Simulation summary

TiN(111) with a complete NH monolayer at the would-be N positions, S atom (in CH3O3S, which has no bond to the surface; bonded to 3 O and C) of reacted MeSO3H (split into CH3O3S (with no bond to the surface) and H (on N)), coverage 1.08 per nm² by r2SCAN ΔSCF on r2SCAN+rVV10 geometries (remark: its lab check passed, but had no case like this; an idealized termination; other products may be lower; the hole is probably overscreened in this small cell) -> E_B(S 2p3/2) (E_F = 0, calibrated to one experimental line) 168.00 eV
zincblende SiGe, Si-site Ag, an ordered alloy, charge -1, spin 1, about C3v symmetry, nucleus: Si with 4 Ge at 2.40 Å, 7.84 Å from the atom with the most spin, mean of 6 alike by DD-PBE0 on HSE06 geometries (remark: the ground state is unsure) -> local spin population from Voronoi analysis 0.018 electrons
C–SiI bond scission in cyclo[CH(SiI)CHCHCHCH]* giving (Cp)* + SiI* on Mo/Si-terminated tetragonal MoSi₂(110) by harmonic transition-state theory on r2SCAN+rVV10//rev-vdW-DF2 (remark: the same calculation in rev-vdW-DF2 missed its lab check on barriers; the saddle has no imaginary mode on a rigid slab; the barrier may be too low, as DFT didn't follow the whole path; a much lower path may exist) -> log10(k_1/s⁻¹), forward step, T = 200 °C 0.4, log10(k_1/s⁻¹), forward step, T = 300 °C 2.9, log10(k_1/s⁻¹), forward step, T = 400 °C 4.6, log10 of the reverse reaction rate per site in s⁻¹ at unit coverages and 300 °C 5.1
amorphous indium gallium oxide with an atomic In:Ga ratio of 3:1, In atom (bonded to 6 O at 2.02 to 2.60 Å), defect-free, quenched sample 7 by LAK on r2SCAN geometries (remark: such values missed their lab check, which had only other elements; a learned potential made the glass) -> ¹¹⁵In quadrupolar coupling constant C_Q 346 MHz
monoclinic zirconium dioxide in P2₁/c, monoclinic, Nb-N pair (Nb_Zr–N_O), charge +1, spin 1/2, on the O site with 3 Zr at a mean 2.09 Å, about C1 symmetry, nucleus: N with 1 Nb at 2.02 Å and 2 Zr at 2.19 to 2.25 Å, part of the defect and with the most spin by r2SCAN on HSE06 geometries (remark: this charge is never the stable one) -> ¹⁴N nuclear quadrupole coupling constant 5.93 MHz, local spin population from Voronoi analysis 0.817 electrons
gaseous MoF2(NH2), name: amidodifluoromolybdenum by G0W0@ωB97X-D3(BJ)//ωB97X-D3(BJ) (remark: not checked against measurements) -> binding energy of occupied level 13, counted from the highest, with levels of like energy grouped 35.2 eV
2H-molybdenum disulphide in P6₃/mmc, hexagonal, vacancy-N pair (Va_S–N_S), 2H polytype, at the measured lattice, charge -1, C3v symmetry, local vibrational mode: the highest of 2, 2-fold degenerate by DFT-PBEsol -> harmonic wavenumber 661 1/cm
tetragonal zirconium orthosilicate (ZrSiO₄) in I4₁/amd, tetragonal, Zr-site Y, charge 0, spin 1/2, about C1 symmetry, nucleus: O with 1 Si at 1.64 Å and 2 Zr at 2.16 to 2.28 Å, 2.69 Å from the atom with the most spin by DD-PBE0 on HSE06 geometries (remark: the defect's images may have set the spin's place) -> ¹⁷O Fermi contact term -4.93 MHz, ¹⁷O anisotropic hfi parameter (A∥ − a)/2 -2.53 MHz, ¹⁷O C_Q 3.26 MHz, local spin population from Voronoi analysis 0.013 electrons
amorphous Ga-Zn oxide (Ga:Zn = 1:1), Ga atom (with a share of the trapped electrons; neighbours O at 1.85, 1.99 and 2.05 Å; nearest metal Zn at 2.36 Å; 2.46 Å from the defect) at interstitial H (charge -1; as a hydroxyl; nearest metals Ga at 2.5 Å, Ga at 2.6 Å, Zn at 2.6 Å, Zn at 2.9 Å and Zn at 3.4 Å) by LAK on r2SCAN geometries (remark: such values missed their lab check; a learned potential made the glass; metals trap two of the electrons; includes a lasting rearrangement of the glass) -> ⁷¹Ga quadrupolar coupling constant C_Q -43.5 MHz, η_Q 0.15
gas-phase ligand exchange Mo((CH3)3CN)2(N(CH3)2)2 + BH3 → MoH((CH3)3CN)2(N(CH3)2) + BH2N(CH3)2 by PBE0-D3(BJ)//ωB97X-D3(BJ) (remark: not checked against measurements) -> enthalpy of the singlet transition state for step 2 of 2 relative to the separated reactants at 298 K -113.0 kJ/mol
amorphous indium gallium oxide with an atomic In:Ga ratio of 1:5, In atom (neighbours O at 2.08, 2.10, 2.10, 2.17 and 2.38 Å; nearest metal Ga at 3.05 Å; 4.98 Å from the defect) at an O vacancy holding one H (charge 0; as H on metal; the missing O was bonded to 1 In and 2 Ga; nearest metals Ga at 1.8 Å, Ga at 2.2 Å, In at 2.2 Å, Ga at 2.9 Å and Ga at 3.3 Å) by LAK on r2SCAN geometries (remark: not checked against measurements; a learned potential made the glass; it may ionize in a larger cell; the isotropic part lacks core polarization; this form is never the stable one in HSE06) -> isotropic hyperfine interaction with the indium-115 nucleus 173 MHz, ¹¹⁵In HFCC (smallest-magnitude principal component) 169 MHz, A_mid(¹¹⁵In) (hyperfine principal value of intermediate magnitude) 169 MHz, largest-magnitude eigenvalue of the In-115 hyperfine matrix 180 MHz
Cu(dmap)2 adsorbed on Al-terminated θ-CuAl2(001), dmap: 1-dimethylamino-2-propoxide by rev-vdW-DF2 (remark: a bond is so stretched that an adsorbate may be little more than its pieces) -> minimum Cu-Cu bond length between adsorbate and surface 2.37 Å, nearest-neighbour Cu_ads–Al_surf distance 2.55 Å
trigonal tantalum hemicarbide (Ta₂C) in P3̄m1, trigonal, Ta-site Zn by PBEsol on r2SCAN geometries (remark: not checked against measurements) -> solution energy of Zn relative to bulk Zn and bulk Ta 3.12 eV
cubic diamond (carbon), substitutional Ag, charge -1, spin 1, about C3v symmetry, nucleus: C with 3 C at 1.47 to 1.50 Å and 1 Ag at 1.90 Å, 1.9 Å from the atom with the most spin, mean of 3 alike by DD-PBE0 on HSE06 geometries -> ¹³C Fermi contact term a 25.0 MHz, axial component b of the carbon-13 hyperfine tensor (A∥ = a + 2b) 21.5 MHz, local spin population from Voronoi analysis 0.346 electrons
wurtzite ZnO in P63mc, Os on Zn's site, in its lowest form at each charge by HSEsol (remark: the spin is unsure; not checked against measurements) -> double donor level (+1/+2) above E_v 2.47 eV, dε(+2/+1)/dP, referenced to the VBM -16 meV/GPa, pressure coefficient of the (+2/+1) transition level relative to the conduction band, as depth below the CBM 30 meV/GPa
amorphous indium zinc oxide with an atomic In:Zn ratio of 2:1, In atom (bonded to 5 O at 2.11 to 2.17 Å), defect-free, quenched sample 7 by r2SCAN with semicore states (remark: such values missed their lab check, which had only other elements; a learned potential made the glass) -> ¹¹⁵In quadrupolar coupling constant C_Q 208 MHz